Simulation summary

Q: What does r2SCAN+rVV10 on r2SCAN geometries give for the recoil ejection of InCl from the surface of non-crystalline InGaZnO4 with OH, rearranged, then with 3.4 chlorine per nm² replacing OH (InCl launched as a whole along the outward normal, its In having 4 bonds to surface O and lying 1.89 Å below the outermost atom, 1.16 nm² surface cell, T = 0 K) (remark: not checked against measurements; a learned potential made the glass)?
A: The frozen-geometry removal energy E_rem of neutral InCl is 8.45 eV.

Task: estimate the PBEsol on r2SCAN geometries result for the recoil ejection of H from the surface of initially clean asymmetric-dimer Si(100)-p(2×2) with H added to a coverage of 1.7 × 10¹⁴ atoms/cm² (hydrogen at the very top of the slab, attached through 1 H–Si bond, recoiling perpendicularly outward, 0 K, 1.18 nm² cell) (remark: the same calculation in r2SCAN missed its lab check on differences between elements' cohesive energies).
Answer: rigid dissociation energy for loss of neutral H (no atoms relaxed) 3.47 eV

Q: What does HSE06 on r2SCAN geometries give for the recoil ejection of MoF3S from the surface of 1L MoS2 + 2.9 F nm⁻² (MoF3S with 1 Mo-S bond to the surface given a translational kick straight out along the normal, its Mo starting 1.57 Å under the highest atom, in a 1.40 nm² cell at 0 K) (remark: not checked against measurements)?
A: The frozen-geometry removal energy E_rem of neutral MoF3S is 1.55 eV.

Task: estimate the RPBE on r2SCAN geometries result for the recoil ejection of W from the surface of (110) surface of tungsten, initially bare, with 3.5 oxygen atoms added per square nanometer (kick along the outward normal to W, 10 W-W and 1 W-O bonds to the surface, 1.15 Å below the highest atom, 0.85 nm² cell at 0 K) (remark: the same calculation in r2SCAN missed its lab check on differences between elements' cohesive energies; the free atom's calculated spin isn't the real one's).
Answer: rigid dissociation energy for loss of neutral W (no atoms relaxed) 9.77 eV

Q: What does HSE06 on r2SCAN geometries give for the recoil ejection of In from the surface of bare bixbyite In2O3(111) (kick 25° from the outward normal at a random open azimuth to the In atom, which has 5 In-O bonds to the surface and lies 0.87 Å below the highest atom, 1.78 nm² cell at 0 K) (remark: not checked against measurements)?
A: The rigid dissociation energy for loss of neutral In (no atoms relaxed) is 11.83 eV.

Task: estimate the RPBE on r2SCAN geometries result for the recoil ejection of HfF from the surface of m-HfO2(-111) + 3.1 HF nm⁻² (added to the bare surface) (HfF launched as a whole along the outward normal, its Hf having 5 bonds to surface O and lying 2.23 Å below the outermost atom, 1.31 nm² surface cell, T = 0 K) (remark: not checked against measurements).
Answer: frozen-geometry removal energy E_rem of neutral HfF 17.49 eV

Q: What does PBEsol on r2SCAN geometries give for the recoil ejection of O from the surface of rearranged form of fluorinated wurtzite ZnO(10-10), with F (O knocked outward at 0° to the surface normal, starting 1.75 Å below the highest atom, 4 O-Zn bonds to the substrate, 1.34 nm² supercell at 0 K) (remark: not checked against measurements)?
A: The rigid dissociation energy for loss of neutral O (no atoms relaxed) is 7.16 eV.

Q: What does RPBE on r2SCAN geometries give for the recoil ejection of F from the surface of initially clean asymmetric-dimer Ge(100)-p(2×2) with F added to a coverage of 4.7 × 10¹⁴ atoms/cm² (fluorine at the very top of the slab, attached through 1 F–Ge bond, recoiling perpendicularly outward, 0 K, 1.28 nm² cell) (remark: the same calculation in r2SCAN missed its lab check on differences between elements' cohesive energies)?
A: The rigid dissociation energy for loss of neutral F (no atoms relaxed) is 4.51 eV.

Task: estimate the r2SCAN+rVV10 on r2SCAN geometries result for the recoil ejection of Ga from the surface of bare In0.5Ga0.5As(110) (kick along the outward normal to the Ga atom, which has 3 Ga-As bonds to the surface and lies 0.84 Å below the highest atom, 1.46 nm² cell at 0 K) (remark: not checked against measurements).
Answer: rigid dissociation energy for loss of neutral Ga (no atoms relaxed) 6.04 eV

Task: estimate the HSE06 on r2SCAN geometries result for the recoil ejection of Ga from the surface of GaN(0001) surface with F at three-quarter coverage with respect to the top Ga layer (outward normal recoil of Ga (3 Ga-N, 2 Ga-F surface bonds, depth 1.78 Å below the top atom), cell area 1.05 nm², 0 K) (remark: not checked against measurements).
Answer: rigid dissociation energy for loss of neutral Ga (no atoms relaxed) 10.69 eV

Q: What does r2SCAN+rVV10 on r2SCAN geometries give for the recoil ejection of SiF from the surface of F- and NH-bearing β-Si3N4(0001) (6.0 and 6.0 per nm² respectively) (kick 50° from the outward normal at a random open azimuth to the group SiF as a whole, which has 3 Si-N bonds to the surface and whose Si lies 1.28 Å below the highest atom, 1.50 nm² cell at 0 K) (remark: not checked against measurements)?
A: The frozen-geometry removal energy E_rem of neutral SiF is 13.46 eV.

Q: What does r²SCAN give for the recoil ejection of AlBr2 from the surface of initially bare Al(111), then modified (added Br: 7.3 per nm²) (kick along the outward normal to the group AlBr2 as a whole, which has 2 Al-Br bonds to the surface and whose Al lies 1.27 Å below the highest atom, 0.83 nm² cell at 0 K) (remark: this method missed its lab check on differences between elements' cohesive energies)?
A: The frozen-geometry removal energy E_rem of neutral AlBr2 is 3.16 eV.

Task: estimate the RPBE on r2SCAN geometries result for the recoil ejection of S from the surface of GaAs(100)-(2×2), ending in As-S pairs (outward normal recoil of S (2 S-Ga, 1 S-As surface bonds, depth 0.35 Å below the top atom), cell area 1.28 nm², 0 K) (remark: not checked against measurements).
Answer: rigid dissociation energy for loss of neutral S (no atoms relaxed) 5.28 eV

Task: estimate the RPBE on r2SCAN geometries result for the recoil ejection of ZrF from the surface of fluorinated m-ZrO2(001) (7.5 bridging F nm⁻²) (ZrF (bridging ligands included) kicked normal to and out of the surface, 4 Zr-O, 1 Zr-F and 1 F-Zr bonds to the surface, Zr lying 1.14 Å below the top atom, 1.07 nm² lateral cell, 0 K) (remark: not checked against measurements).
Answer: frozen-geometry removal energy E_rem of neutral ZrF 17.72 eV

Q: What does PBEsol on r2SCAN geometries give for the recoil ejection of SiH from the surface of Si0.5Ge0.5(100)-(2×1), with one H on each dimer atom, then modified (added O: 3.3 per nm²) (kick along the outward normal to the group SiH as a whole, which has 1 Si-Ge and 2 Si-O bonds to the surface and whose Si lies 1.36 Å below the highest atom, 1.22 nm² cell at 0 K) (remark: not checked against measurements)?
A: The frozen-geometry removal energy E_rem of neutral SiH is 10.57 eV.

Q: What does r2SCAN+rVV10 on r2SCAN geometries give for the recoil ejection of MoH from the surface of (110) surface of molybdenum, initially bare, with 10.7 hydrogen atoms added per square nanometer (outward normal recoil on the MoH moiety as a whole, bridging ligands shared with neighbours included, surface coordination 10 Mo-Mo/2 Mo-H/2 H-Mo, Mo 1.06 Å down from the highest atom, 0.84 nm² surface cell, 0 K) (remark: the same calculation in r2SCAN missed its lab check on differences between elements' cohesive energies)?
A: The frozen-geometry removal energy E_rem of neutral MoH is 9.05 eV.

Q: What does RPBE on r2SCAN geometries give for the recoil ejection of Ru from the surface of (0001) surface of ruthenium, initially bare, with 1.3 oxygen atoms added per square nanometer (kick along the outward normal to Ru, 9 Ru-Ru and 1 Ru-O bonds to the surface, 1.09 Å below the highest atom, 0.76 nm² cell at 0 K) (remark: the same calculation in r2SCAN missed its lab check on differences between elements' cohesive energies)?
A: The rigid dissociation energy for loss of neutral Ru (no atoms relaxed) is 7.64 eV.

Task: estimate the r²SCAN result for the recoil ejection of H from the surface of (111) surface of copper, initially bare, with 1.5 hydrogen atoms added per square nanometer (H recoil perpendicular to and away from the surface, outermost site, 3 H–Cu surface bonds, cell area 0.66 nm², 0 K) (remark: this method missed its lab check on differences between elements' cohesive energies).
Answer: rigid dissociation energy for loss of neutral H (no atoms relaxed) 2.65 eV